Calculated properties

According to DFT (PBEsol), Cu [Fm-3m] has an elastic stiffness coefficient c44 of 94.42 GPa, a Poisson's ratio from the Hill-averaged bulk and shear moduli of 0.341, a polycrystalline longitudinal elastic wave velocity vl of 5.175 km s⁻¹, a shear sound speed (polycrystalline) of 2.543 km s⁻¹ and a θD from elastic constants of 378.9 K. Experiment gives it a C44 of 75.3 GPa (fcc), a Poisson's ratio of 0.34 (isotropic), a longitudinal speed of sound of 5.01 km/s (298 K), a transverse speed of sound of 2270 m/s (298 K, rolled) and a Debye temperature of 344 K (fcc).
According to rigid-ion Morse (force field), ilmenite-type zinc metasilicate has an elastic stiffness coefficient c44 of 64.36 GPa.
At the PET-MAD-S 1.6 (machine-learned potential) level, K2PbBr6 [P4/mnc] shows an elastic stiffness coefficient c44 of 5.80 GPa, a Poisson's ratio from the Hill-averaged bulk and shear moduli of 0.299, a polycrystalline longitudinal elastic wave velocity vl of 2.299 km s⁻¹, a shear sound speed (polycrystalline) of 1.230 km s⁻¹ and a θD from elastic constants of 126.1 K.
At the MACE-MPA-0 (machine-learned potential) level, PdNi3 [R-3m, rhombohedral] shows an elastic stiffness coefficient c44 of 79.53 GPa, a Poisson's ratio from the Hill-averaged bulk and shear moduli of 0.312, a polycrystalline longitudinal elastic wave velocity vl of 5.737 km s⁻¹, a shear sound speed (polycrystalline) of 2.999 km s⁻¹ and a θD from elastic constants of 433.6 K.